DFT results

Q: What does optPBE-vdW give for orthorhombic GaAl2B2N5 (Imm2)?
A: The transverse speed of sound in a polycrystal is 6.231 km/s and the elastic Debye temperature is 993.0 K.

Task: estimate the DFT (PBEsol) result for tetragonal MnZnSi (P4/nmm) (remark: not the ground state).
Answer: transverse speed of sound in a polycrystal 2.920 km/s and elastic Debye temperature 411.8 K

Task: estimate the MACE-MPA-0 (machine-learned potential) result for monoclinic Mg2ZrSO3 (Cm).
Answer: transverse speed of sound in a polycrystal 3.428 km/s and elastic Debye temperature 458.4 K

Q: What does HSE06 hybrid DFT give for VWCuPt (Pmmm)?
A: The transverse speed of sound in a polycrystal is 2.362 km/s and the elastic Debye temperature is 329.5 K.

Task: estimate the PET-OMAD-S (machine-learned potential) result for YBiV2O8 (I-4m2).
Answer: transverse speed of sound in a polycrystal 2.794 km/s and elastic Debye temperature 391.2 K

Q: What does DFT (PBEsol) give for Cs2Ga2SeTe3 (C2)?
A: The transverse speed of sound in a polycrystal is 1.380 km/s and the elastic Debye temperature is 137.9 K.

Q: What does DFT (PBEsol) give for hexagonal KCaYF6 (P-6)?
A: The transverse speed of sound in a polycrystal is 3.068 km/s and the elastic Debye temperature is 433.2 K.

Task: estimate the DFT (PBEsol) result for tetragonal Mn8BC3 (P422).
Answer: transverse speed of sound in a polycrystal 3.656 km/s and elastic Debye temperature 605.2 K

Task: estimate the rigid-ion Morse (force field) result for trigonal Mg4SiGeO8 (P3m1).
Answer: transverse speed of sound in a polycrystal 3.762 km/s and elastic Debye temperature 561.2 K

Q: What does DFT-LDA give for PbGe3 (C2/m)?
A: The transverse speed of sound in a polycrystal is 2.234 km/s and the elastic Debye temperature is 251.0 K.

Task: estimate the DFT-LDA result for trigonal Pb2SiGe2C (P3m1).
Answer: transverse speed of sound in a polycrystal 2.245 km/s and elastic Debye temperature 265.1 K

Task: estimate the BEEF-vdW result for RbKAuP (P21/m).
Answer: transverse speed of sound in a polycrystal 1.302 km/s and elastic Debye temperature 137.3 K

Q: What does DFT (PBEsol) give for orthorhombic ScTaN2O (Pmc21)?
A: The transverse speed of sound in a polycrystal is 2.221 km/s and the elastic Debye temperature is 327.5 K.

Q: What does PET-MAD-S 1.6 (machine-learned potential) give for monoclinic Zn3Al3SbAs2Se3 (Cm)?
A: The transverse speed of sound in a polycrystal is 2.678 km/s and the elastic Debye temperature is 307.7 K.

Task: estimate the HISS result for tetragonal BaSr3AsBiO (I4mm).
Answer: transverse speed of sound in a polycrystal 2.315 km/s and elastic Debye temperature 243.3 K

Q: What does PET-OMat-S (machine-learned potential) give for tetragonal Co2Al3RuCu2 (I4mm) (remark: doubtful: it relaxed to a cell whose proportions differ from the given one's by over 8%)?
A: The transverse speed of sound in a polycrystal is 2.892 km/s and the elastic Debye temperature is 416.0 K.